Relaxed structures from a DFT study of Co on Si's site at the Lomer edge dislocation in Si (Fd-3m)

They can include metastable forms and reference structures, such as a clean host or a free molecule. Learned potentials proposed many of the starting structures, and made any amorphous part.

The defect in the dipole's cell (CoSi559, net moment 1 μB), relaxed in r2SCAN:
560
Lattice="19.118 -19.3038 -1.9265 19.1181 19.3038 1.9234 0 0 15.3992" pbc="T T T"
Si 19.197 -17.247 -0.001
Si 21.213 -15.864 -0.002
Si 17.389 -15.839 -0.002
Si 15.895 -11.674 -0.001
Si 19.628 -11.734 -0.002
Si 23.467 -11.728 -0.002
Si 12.129 -11.55 -0.001
Si 25.447 -10.365 -0.002
Si 10.193 -10.292 -0.001
Si 14.053 -10.284 -0.001
Si 17.784 -10.312 -0.001
Si 21.55 -10.339 -0.002
Si 8.271 -6.476 0
Si 12.116 -6.467 -0.001
Si 15.834 -6.29 -0.001
Si 19.536 -6.182 -0.002
Si 23.402 -6.159 -0.002
Si 27.359 -6.038 -0.002
Si 31.278 -6.034 -0.002
Si 10.192 -5.239 0
Si 6.489 -5.026 0
Si 13.899 -5.015 -0.001
Si 17.589 -4.793 -0.002
Si 21.4 -4.795 -0.002
Si 25.303 -4.743 -0.002
Si 33.34 -4.739 -0.002
Si 29.318 -4.571 -0.002
Si 9 -1.245 -0.001
Si 11.382 -1.244 0
Si 5.408 -0.766 0
Si 14.969 -0.751 -0.001
Si 1.539 -0.709 0
Si 22.665 -0.688 -0.001
Si 35.904 -0.665 -0.003
Si 26.675 -0.554 -0.002
Si 18.898 -0.541 0
Si 31.963 -0.542 -0.002
Si 20.226 2.001 1.793
Si 18.849 -18.591 1.924
Si 17.578 -14.482 1.923
Si 21.393 -14.493 1.923
Si 19.53 -13.102 1.923
Si 23.393 -13.131 1.923
Si 15.826 -12.987 1.924
Si 10.194 -9.011 1.924
Si 14.055 -8.998 1.923
Si 17.785 -8.974 1.923
Si 21.552 -8.948 1.923
Si 25.45 -8.93 1.923
Si 29.313 -8.926 1.924
Si 8.259 -7.752 1.925
Si 12.126 -7.743 1.924
Si 15.899 -7.608 1.921
Si 19.629 -7.552 1.922
Si 23.471 -7.563 1.922
Si 27.379 -7.482 1.924
Si 10.194 -3.994 1.925
Si 6.583 -3.724 1.925
Si 13.812 -3.713 1.923
Si 17.419 -3.4 1.895
Si 21.241 -3.418 1.92
Si 25.188 -3.356 1.93
Si 33.466 -3.341 1.923
Si 29.321 -3.11 1.924
Si 8.505 -2.479 1.924
Si 11.883 -2.476 1.925
Si 4.986 -2.1 1.925
Si 15.405 -2.082 1.919
Si 19.254 -1.986 1.903
Si 23.104 -2.032 1.902
Si 35.571 -2.019 1.922
Si 27.073 -1.9 1.923
Si 31.572 -1.893 1.923
Si 7.933 1.896 1.924
Si 12.435 1.9 1.925
Si 3.935 2.023 1.925
Si 16.423 2.044 1.928
Si 24.101 2.071 1.903
Si 34.52 2.103 1.922
Si 27.621 2.476 1.919
Si 31.001 2.482 1.923
Si 10.184 3.114 1.925
Si 6.039 3.345 1.924
Si 14.321 3.355 1.928
Si 22.084 3.385 1.873
Si 18.269 3.45 1.918
Si 25.689 3.707 1.918
Si 32.923 3.726 1.922
Si 29.309 3.993 1.921
Si 8.255 7.487 1.924
Si 12.126 7.487 1.925
Si 16.03 7.575 1.926
Si 19.876 7.558 1.922
Si 23.608 7.614 1.921
Si 27.38 7.744 1.922
Si 10.192 8.93 1.925
Si 14.052 8.939 1.925
Si 17.953 8.954 1.924
Si 21.721 8.979 1.923
Si 25.453 9.002 1.924
Si 23.68 12.99 1.923
Si 16.112 13.136 1.924
Si 19.976 13.106 1.924
Si 18.113 14.497 1.924
Si 21.928 14.485 1.924
Si 19.197 -17.247 3.848
Si 21.214 -15.863 3.848
Si 17.389 -15.838 3.848
Si 15.894 -11.673 3.848
Si 19.627 -11.734 3.848
Si 23.467 -11.728 3.848
Si 12.128 -11.551 3.848
Si 25.447 -10.365 3.848
Si 10.191 -10.293 3.848
Si 14.052 -10.284 3.847
Si 17.783 -10.311 3.848
Si 21.55 -10.339 3.847
Si 12.117 -6.468 3.848
Si 15.841 -6.28 3.836
Si 19.534 -6.179 3.844
Si 23.402 -6.16 3.847
Si 31.277 -6.034 3.849
Si 6.489 -5.027 3.85
Si 13.9 -5.015 3.847
Si 17.598 -4.776 3.829
Si 21.401 -4.795 3.843
Si 33.34 -4.739 3.848
Si 29.318 -4.571 3.849
Si 9 -1.244 3.849
Si 11.382 -1.244 3.85
Si 5.408 -0.766 3.85
Si 14.973 -0.756 3.847
Si 1.539 -0.709 3.85
Si 18.845 -0.697 3.848
Si 22.727 -0.68 3.822
Si 35.904 -0.665 3.847
Si 26.668 -0.546 3.844
Si 31.963 -0.541 3.847
Si 7.542 0.545 3.849
Si 12.835 0.548 3.849
Si 3.602 0.669 3.85
Si 16.777 0.68 3.843
Si 20.662 0.707 3.788
Si 24.529 0.76 3.841
Si 34.097 0.77 3.847
Si 28.122 1.247 3.846
Si 30.504 1.247 3.847
Si 10.187 4.575 3.85
Si 6.166 4.744 3.849
Si 18.099 4.811 3.85
Si 21.903 4.769 3.82
Si 25.604 5.012 3.841
Si 33.016 5.028 3.847
Si 29.312 5.24 3.846
Si 8.227 6.039 3.849
Si 16.1 6.171 3.849
Si 19.973 6.182 3.842
Si 23.661 6.275 3.828
Si 27.386 6.466 3.845
Si 31.233 6.477 3.846
Si 17.955 10.344 3.849
Si 21.722 10.315 3.848
Si 25.453 10.287 3.848
Si 16.038 11.733 3.85
Si 19.878 11.738 3.849
Si 23.611 11.676 3.848
Si 22.117 15.841 3.849
Si 18.293 15.867 3.849
Si 20.309 17.25 3.849
Si 8.27 -6.479 3.852
Si 27.359 -6.039 3.852
Si 10.191 -5.241 3.85
Si 25.302 -4.745 3.852
Si 14.206 4.747 3.853
Si 12.147 6.041 3.851
Si 14.056 10.371 3.851
Si 12.131 11.823 3.85
Si 20.308 2.048 5.749
Si 18.848 -18.591 5.773
Si 17.578 -14.481 5.773
Si 21.393 -14.492 5.773
Si 19.53 -13.101 5.773
Si 23.393 -13.131 5.773
Si 15.826 -12.986 5.774
Si 10.193 -9.013 5.774
Si 14.057 -8.993 5.769
Si 17.784 -8.972 5.772
Si 21.551 -8.947 5.772
Si 25.449 -8.929 5.773
Si 29.313 -8.926 5.774
Si 8.252 -7.761 5.774
Si 12.125 -7.744 5.773
Si 15.903 -7.6 5.765
Si 23.47 -7.562 5.772
Si 19.628 -7.549 5.771
Si 27.379 -7.483 5.775
Si 10.191 -3.993 5.774
Si 6.581 -3.724 5.774
Si 13.805 -3.716 5.773
Si 17.391 -3.445 5.77
Si 21.218 -3.429 5.77
Si 25.166 -3.339 5.77
Si 33.464 -3.34 5.772
Si 29.315 -3.108 5.772
Si 8.502 -2.478 5.774
Si 11.88 -2.478 5.774
Si 4.984 -2.1 5.775
Si 15.4 -2.09 5.771
Si 19.203 -2.042 5.773
Si 23.058 -2.013 5.765
Si 35.57 -2.019 5.772
Si 27.061 -1.892 5.771
Si 31.569 -1.892 5.772
Si 7.935 1.896 5.774
Si 12.443 1.897 5.774
Si 3.935 2.023 5.775
Si 16.445 2.025 5.773
Si 24.107 2.09 5.768
Si 34.521 2.103 5.772
Si 27.626 2.481 5.771
Si 31.002 2.481 5.772
Si 10.189 3.113 5.774
Si 6.041 3.345 5.774
Si 14.338 3.345 5.774
Si 18.291 3.434 5.768
Si 22.117 3.448 5.767
Si 25.699 3.718 5.771
Si 32.924 3.727 5.772
Si 29.314 3.997 5.773
Si 8.255 7.487 5.774
Si 12.127 7.486 5.776
Si 16.033 7.569 5.776
Si 19.878 7.552 5.77
Si 23.599 7.595 5.761
Si 27.378 7.741 5.771
Si 10.192 8.929 5.776
Si 14.055 8.936 5.775
Si 17.955 8.95 5.772
Si 21.722 8.974 5.77
Si 25.445 8.99 5.766
Si 23.68 12.988 5.774
Si 16.113 13.136 5.775
Si 19.976 13.105 5.774
Si 18.113 14.496 5.774
Si 21.928 14.484 5.774
Si 19.197 -17.247 7.698
Si 21.214 -15.864 7.698
Si 17.389 -15.838 7.698
Si 15.895 -11.671 7.698
Si 19.627 -11.732 7.698
Si 23.466 -11.728 7.697
Si 12.132 -11.545 7.699
Si 25.447 -10.365 7.697
Si 10.192 -10.292 7.7
Si 14.057 -10.275 7.699
Si 17.783 -10.308 7.698
Si 21.549 -10.338 7.697
Si 8.268 -6.48 7.697
Si 12.114 -6.468 7.698
Si 15.83 -6.298 7.698
Si 19.532 -6.184 7.698
Si 23.398 -6.16 7.697
Si 27.352 -6.031 7.697
Si 31.275 -6.033 7.697
Si 10.188 -5.242 7.697
Si 6.488 -5.027 7.698
Si 13.897 -5.017 7.698
Si 17.582 -4.802 7.698
Si 21.397 -4.797 7.698
Si 25.29 -4.733 7.697
Si 33.338 -4.739 7.697
Si 29.314 -4.569 7.697
Si 8.999 -1.245 7.699
Si 11.381 -1.244 7.699
Si 5.408 -0.766 7.699
Si 14.973 -0.76 7.698
Si 1.539 -0.709 7.699
Si 18.847 -0.702 7.698
Si 22.723 -0.668 7.698
Si 35.903 -0.665 7.697
Si 26.667 -0.543 7.697
Si 31.963 -0.541 7.697
Si 7.542 0.545 7.699
Si 12.837 0.547 7.699
Si 3.602 0.669 7.699
Si 16.781 0.673 7.698
Si 20.659 0.708 7.698
Si 24.531 0.765 7.698
Si 34.097 0.77 7.697
Si 28.123 1.248 7.697
Si 30.505 1.248 7.698
Si 10.19 4.574 7.699
Si 6.166 4.743 7.699
Si 14.214 4.741 7.699
Si 18.111 4.801 7.698
Si 21.922 4.804 7.699
Si 25.608 5.017 7.698
Si 33.017 5.029 7.697
Si 29.316 5.243 7.698
Si 8.228 6.038 7.699
Si 12.152 6.037 7.699
Si 16.108 6.164 7.699
Si 19.975 6.188 7.699
Si 23.675 6.298 7.698
Si 27.39 6.469 7.698
Si 31.236 6.481 7.698
Si 17.956 10.341 7.699
Si 21.723 10.309 7.698
Si 25.445 10.272 7.698
Si 14.057 10.371 7.699
Si 16.039 11.731 7.699
Si 19.88 11.734 7.698
Si 23.611 11.672 7.698
Si 12.132 11.823 7.699
Si 22.116 15.841 7.698
Si 18.291 15.868 7.699
Si 20.308 17.25 7.698
Si 18.849 -18.591 9.623
Si 17.578 -14.481 9.623
Si 21.392 -14.492 9.622
Si 19.529 -13.101 9.622
Si 23.393 -13.131 9.622
Si 15.826 -12.986 9.623
Si 10.195 -9.011 9.624
Si 14.059 -8.992 9.628
Si 17.785 -8.972 9.625
Si 21.551 -8.947 9.623
Si 25.449 -8.93 9.622
Si 29.313 -8.926 9.62
Si 8.259 -7.751 9.624
Si 12.127 -7.742 9.624
Si 15.904 -7.599 9.632
Si 23.47 -7.562 9.623
Si 19.629 -7.549 9.625
Si 27.379 -7.483 9.619
Si 10.19 -3.995 9.623
Si 6.581 -3.724 9.623
Si 13.805 -3.716 9.624
Si 17.391 -3.445 9.626
Si 21.218 -3.429 9.625
Si 25.166 -3.339 9.625
Si 33.464 -3.341 9.622
Si 29.315 -3.108 9.622
Si 8.502 -2.479 9.623
Si 11.879 -2.479 9.623
Si 4.984 -2.101 9.624
Si 15.4 -2.09 9.625
Si 19.203 -2.042 9.624
Si 23.057 -2.013 9.631
Si 35.57 -2.019 9.621
Si 27.061 -1.892 9.623
Si 31.57 -1.892 9.622
Si 7.935 1.896 9.624
Si 12.443 1.897 9.623
Si 3.935 2.023 9.624
Si 16.446 2.025 9.624
Si 20.307 2.048 9.647
Si 24.107 2.091 9.628
Si 34.521 2.103 9.622
Si 27.625 2.48 9.623
Si 31.002 2.481 9.623
Si 10.189 3.112 9.623
Si 6.041 3.345 9.624
Si 14.338 3.345 9.624
Si 18.291 3.435 9.629
Si 22.117 3.448 9.631
Si 25.7 3.718 9.624
Si 32.924 3.727 9.622
Si 29.314 3.996 9.623
Si 8.255 7.486 9.623
Si 12.127 7.485 9.622
Si 16.033 7.57 9.621
Si 19.878 7.552 9.627
Si 23.6 7.596 9.635
Si 27.379 7.742 9.625
Si 10.193 8.927 9.623
Si 14.055 8.935 9.622
Si 17.955 8.95 9.625
Si 21.722 8.974 9.626
Si 25.446 8.991 9.629
Si 23.679 12.988 9.622
Si 16.112 13.136 9.623
Si 19.975 13.105 9.622
Si 18.113 14.496 9.623
Si 21.927 14.484 9.622
Si 19.197 -17.247 11.548
Si 21.213 -15.864 11.547
Si 17.389 -15.838 11.547
Si 15.895 -11.673 11.548
Si 19.627 -11.734 11.548
Si 23.467 -11.728 11.547
Si 12.129 -11.55 11.548
Si 25.447 -10.365 11.547
Si 10.193 -10.292 11.549
Si 14.053 -10.284 11.549
Si 17.784 -10.311 11.549
Si 21.55 -10.339 11.547
Si 8.272 -6.476 11.549
Si 12.118 -6.467 11.55
Si 23.402 -6.16 11.548
Si 27.359 -6.039 11.543
Si 31.277 -6.034 11.546
Si 10.193 -5.239 11.549
Si 6.489 -5.026 11.549
Si 25.302 -4.745 11.543
Si 33.339 -4.739 11.547
Si 29.318 -4.571 11.546
Si 9 -1.245 11.548
Si 11.382 -1.245 11.548
Si 5.408 -0.766 11.549
Si 14.973 -0.757 11.549
Si 1.539 -0.709 11.549
Si 18.845 -0.697 11.549
Si 35.904 -0.665 11.546
Si 31.963 -0.542 11.547
Si 7.542 0.545 11.549
Si 12.835 0.548 11.549
Si 3.602 0.668 11.549
Si 34.097 0.769 11.546
Si 28.123 1.246 11.548
Si 30.505 1.247 11.548
Si 10.187 4.575 11.548
Si 6.165 4.744 11.548
Si 14.206 4.747 11.546
Si 18.098 4.812 11.546
Si 33.017 5.029 11.547
Si 29.313 5.242 11.548
Si 8.227 6.039 11.548
Si 12.148 6.04 11.547
Si 16.099 6.171 11.547
Si 27.386 6.467 11.55
Si 31.234 6.48 11.546
Si 17.955 10.345 11.548
Si 21.722 10.315 11.548
Si 25.454 10.287 11.547
Si 14.056 10.371 11.547
Si 16.038 11.733 11.548
Si 19.879 11.738 11.548
Si 23.612 11.677 11.547
Si 12.131 11.823 11.547
Si 22.116 15.841 11.547
Si 18.292 15.867 11.548
Si 20.308 17.25 11.547
Si 15.842 -6.28 11.561
Si 19.535 -6.179 11.552
Si 13.9 -5.014 11.551
Si 17.599 -4.775 11.567
Si 21.401 -4.795 11.552
Si 22.727 -0.679 11.575
Si 26.669 -0.546 11.551
Si 16.777 0.68 11.553
Si 20.662 0.708 11.608
Si 24.53 0.76 11.554
Si 21.903 4.769 11.577
Si 25.604 5.012 11.554
Si 19.973 6.182 11.555
Si 23.661 6.276 11.567
Si 18.849 -18.591 13.473
Si 17.578 -14.482 13.473
Si 21.393 -14.493 13.472
Si 19.53 -13.102 13.472
Si 23.393 -13.131 13.472
Si 15.826 -12.987 13.473
Si 10.194 -9.011 13.474
Si 14.055 -8.998 13.474
Si 17.785 -8.974 13.474
Si 21.552 -8.948 13.472
Si 25.45 -8.93 13.472
Si 29.313 -8.926 13.471
Si 8.259 -7.751 13.474
Si 12.126 -7.743 13.474
Si 15.899 -7.608 13.476
Si 19.629 -7.552 13.474
Si 23.471 -7.563 13.473
Si 27.379 -7.482 13.471
Si 10.196 -3.992 13.474
Si 6.583 -3.724 13.474
Si 13.812 -3.712 13.475
Si 17.42 -3.399 13.501
Si 21.242 -3.418 13.476
Si 25.188 -3.355 13.466
Si 33.466 -3.341 13.472
Si 29.322 -3.11 13.471
Si 8.505 -2.479 13.473
Si 11.884 -2.475 13.474
Si 4.986 -2.1 13.474
Si 15.405 -2.081 13.478
Si 19.255 -1.985 13.494
Si 23.104 -2.031 13.495
Si 35.571 -2.019 13.471
Si 27.073 -1.9 13.472
Si 31.572 -1.893 13.472
Si 7.933 1.896 13.473
Si 12.434 1.899 13.472
Si 3.935 2.023 13.474
Si 16.423 2.044 13.469
Si 24.101 2.071 13.493
Si 34.52 2.103 13.471
Si 27.622 2.477 13.474
Si 31.002 2.482 13.472
Si 10.184 3.114 13.473
Si 6.039 3.345 13.473
Si 14.321 3.354 13.47
Si 22.085 3.386 13.524
Si 18.268 3.451 13.477
Si 25.689 3.707 13.477
Si 32.923 3.727 13.471
Si 29.31 3.994 13.472
Si 8.254 7.487 13.473
Si 12.126 7.487 13.472
Si 16.03 7.575 13.471
Si 19.876 7.558 13.475
Si 23.608 7.614 13.474
Si 27.38 7.744 13.473
Si 10.191 8.93 13.472
Si 14.052 8.939 13.472
Si 17.953 8.954 13.473
Si 21.722 8.979 13.473
Si 25.453 9.002 13.472
Si 23.68 12.99 13.472
Si 16.112 13.136 13.473
Si 19.976 13.106 13.473
Si 18.113 14.496 13.473
Si 21.928 14.485 13.473
Si 20.226 2.004 13.601
Si 7.542 0.545 15.399
Si 12.831 0.553 15.399
Si 3.602 0.669 15.399
Si 16.758 0.708 15.398
Co 20.698 0.679 15.397
Si 24.515 0.709 15.397
Si 34.097 0.769 15.396
Si 28.125 1.24 15.396
Si 30.506 1.248 15.397
Si 10.186 4.575 15.398
Si 6.165 4.744 15.398
Si 14.206 4.748 15.398
Si 18.09 4.821 15.398
Si 21.923 4.809 15.398
Si 25.607 5.016 15.397
Si 33.017 5.028 15.397
Si 29.314 5.241 15.397
Si 8.226 6.039 15.398
Si 12.146 6.041 15.398
Si 16.095 6.178 15.398
Si 19.969 6.19 15.398
Si 23.677 6.3 15.397
Si 27.389 6.468 15.397
Si 31.235 6.478 15.396
Si 17.954 10.345 15.398
Si 21.722 10.316 15.398
Si 25.453 10.287 15.398
Si 14.056 10.372 15.398
Si 16.038 11.734 15.398
Si 19.878 11.739 15.398
Si 23.612 11.677 15.397
Si 12.131 11.823 15.398
Si 22.117 15.842 15.398
Si 18.293 15.867 15.398
Si 20.309 17.25 15.398
